First-principles data

We ran RPA+ on HSE06's orbitals on N migration by the interstitial mechanism in HfO2 (monoclinic, charge +3) (remark: In earlier runs, with structures that HSE06 relaxed itself, its barrier was 1.56 eV, so r2SCAN's may not suit this or the later methods; this method missed its lab check) and found that its diffusion barrier in the (1 0 0) plane is 1.68 eV.